Calculated properties

Crystal & Symmetry & System & Method & Remark & Result & observed \\
\hline
Mo₂HfO₈ & #164 & - & optB86b-vdW & - & cell volume per atom 16 Å³ per atom & - \\
DyTbTe₂ & #166 & - & r2SCAN, from the optical spectrum & - & intraband plasma frequency 5.90 eV & - \\
AlZnSbTe & #160 & - & r2SCAN+rVV10 & - & largest eigenvalue of κ_lat (r2SCAN, phonon BTE, T = 300 K) 16.90 W/mK & - \\
LaSi₃N₅ & #19 & - & r2SCAN meta-GGA & - & rigidity modulus 102 GPa; Young modulus 257 GPa & Young's modulus 246 GPa (ceramic) \\
Hf3P4 & I-43d & - & r2SCAN meta-GGA & - & D_calc 9.13 g/cm³; E_compound − E_competing phases 156 meV per atom; cohesive energy per atom 5.76 eV atom⁻¹; N(EF) 0.10 per eV per atom & - \\
PtSnS3 & R-3 & (10-17) surface & r2SCAN+rVV10 & - & surface energy γ 0.2 J/m^2 & - \\
MgBiLaSiO₆ & #4 & - & r2SCAN with the gap of HSE06, with independent particles & - & largest principal refractive index in the long-wavelength limit 2.16; WDD single-effective-oscillator energy Eo 8.8 eV & - \\
Zr₄ScC₄O & #87 & - & r2SCAN meta-GGA & - & rigidity modulus 169 GPa; Young modulus 402 GPa & - \\
Ga₃O₄ & #227 & - & a learned potential, on a structure that the potential relaxed and DFT didn't & - & equilibrium volume V0 from ML force field relaxation only (no DFT relaxation) 10.76 Å³ per atom; E_f (MLIP energy and geometry, not DFT-relaxed) -1.920 eV atom⁻¹; ΔE_MLIP vs. competing phases (MLIP-relaxed, not DFT-relaxed) 250 meV per atom & - \\
Bi₂Y₆O₆Te & #139 & - & r2SCAN meta-GGA & - & minimum ħω_p over polarizations 0.01 eV; ratio of the second-largest to the largest principal plasma energy 1; solar-weighted absorptance of a planar surface 56 %; daylight transmittance at a film thickness of 10 nm 94 %; −ε1/ε2 at 633 nm 0.00; 633 nm reflectivity 12 % & - \\
Nb₂PbO₆ & #162 & - & G₀W₀@r2SCAN & - & G0W0 Fermi surface complexity factor for holes 1.0; hole mass mh at the G_0W_0 level (min. over directions) 0.56 m₀; one-shot GW effective mass of holes in the heaviest direction 0.65 m₀; assured hole complexity factor (G0W0) 1.0; assured G0W0 hole DOS effective mass 0.60 m₀ & - \\
Ge4O7F & Imm2 & - & r2SCAN meta-GGA & - & calculated band-gap energy 0.0 eV & - \\
Ti₄Hg₃BaO₁₂ & #204 & - & r2SCANh & - & calculated Eg^dir 2.79 eV; calculated electronic band gap Eg with SOC included 2.71 eV; D_calc 8.05 g/cm³; E_compound − E_competing phases 78 meV per atom & - \\
SnInNaP₂ & #160 & - & r2SCAN+rVV10 & - & bulk modulus B 44 GPa & - \\
NiAs-type SnIr & - & - & r2SCAN+rVV10 & - & D_calc 13.40 g/cm³; E_compound − E_competing phases -9 meV per atom; cohesive energy per atom 5.73 eV atom⁻¹; N(EF) 0.37 per eV per atom & - \\
Ba2LuTaO6 & Fm-3m & - & PBE0 & - & calculated band-gap energy 5.8 eV & - \\
RbBaSb & Pnma & (100) surface & r2SCAN meta-GGA & - & surface energy γ 0.3 J/m^2 & - \\
V₂CoNa₂KO₈ & #147 & - & HSE06 hybrid DFT & - & calculated band-gap energy 4.0 eV & - \\
AuSiAs & #160 & - & HSE06+D3 & - & calculated band-gap energy 1.1 eV & - \\
TiLiOF₃ & #7 & - & r2SCANh & - & calculated Eg^dir 4.86 eV; D_calc 3.37 g/cm³; E_compound − E_competing phases 9 meV per atom & - \\
CsMgBr3 & Pm-3m & - & r2SCAN meta-GGA & - & cell volume per atom 31 Å³ per atom & - \\
Al₂SiAs₂Se₂(001) surface & #111 & - & r2SCAN+rVV10 & may be polar & surface energy γ 0.7 J/m^2 & - \\
DyAlO3 & Pnma & - & r2SCAN meta-GGA & - & ΔHf -3.7 eV atom⁻¹ & formation enthalpy -1794.6 kJ/mol (perovskite, 298 K) \\
HfGe & #63 & - & r2SCAN meta-GGA & - & spin polarization P of the electric current (P < 0 for minority spin) 0.00 %; minimum plasma energy ħω_p over all directions 3.39 eV; free-carrier plasma frequency along the direction where it is highest 4.07 eV; resistivity–mean free path product 21.2 10⁻¹⁶ Ω m²; resistivity times electron mean free path along the axis where the product is smallest 19.0 10⁻¹⁶ Ω m²; ρλ figure of merit along the least favorable axis 27.0 10⁻¹⁶ Ω m² & - \\
Y₂TeO₆ & #150 & - & r2SCAN meta-GGA & - & ΔHf -2.8 eV atom⁻¹ & - \\
ZnK₂SiS₄ & #15 & temperature: 300 & r2SCAN meta-GGA & - & largest eigenvalue of κ_lat (r2SCAN, phonon BTE, T = 300 K) 1.36 W/mK; isotopically pure average lattice thermal conductivity at room temperature (r2SCAN, BTE) 0.76 W/mK; Γ_4ph/Γ_total of heat-carrying phonons at room temperature (r2SCAN, BTE) 21.0 %; phonon mean-free-path at a normalised accumulated thermal conductivity of 0.5 at room temperature (Peierls–Boltzmann equation, r²SCAN) 3.0 nm; phononic thermal conductivity κph parallel to the crystallographic a axis at room temperature from the BTE at the r2SCAN level 0.37 W/mK; κ_lat,b (300 K, BTE, r2SCAN) 1.36 W/mK & - \\
trigonal Mo₂ZrO₈ & #163 & wavelength: 213, thickness: 1000, diameter: 30, bias: 2, gap: HSE06, bands: semilocal & AMSET (on r2SCAN's bands) & - & electron drift mobility in the photodiode 22.6 cm2/V·s; μh (photodiode) 2.6 cm2/V·s & - \\
SnPtSe(001) surface & #61 & - & r2SCAN+rVV10 & - & surface energy γ 0.7 J/m^2 & - \\
U₂Ra₂O₇ & #227 & - & r2SCAN+U & - & bulk modulus B 119 GPa & - \\
PdZnO₂ & #131 & temperature: 900, bands: hse06, carriers: electrons, doping: 19 & r2SCAN's bands fitted to HSE06's (with spin-orbit coupling) & - & Eg used (HSE06+SOC) 2.02 eV & - \\
BeSe & #186 & - & Boltzmann equation in r2SCAN & - & proportion of κL due to wave-like phonon tunnelling at room temperature (Boltzmann equation, r2SCAN) 0.14 %; κL,max/κL,min at room temperature (r2SCAN, BTE) 1.26; worst-direction phonon thermal conductivity kph at room temperature (Boltzmann transport, r2SCAN) 63.67 W/mK; mean fractional phonon linewidth at room temperature from r²SCAN Boltzmann transport calculations 0.20 %; mean phonon thermal conductivity at room temperature calculated with the r2SCAN functional 74.5 W/mK & - \\
Al₂CuNaTe₄ & #12 & - & DD-RSH-CAM with spin-orbit coupling & - & calculated band-gap energy 2.2 eV & - \\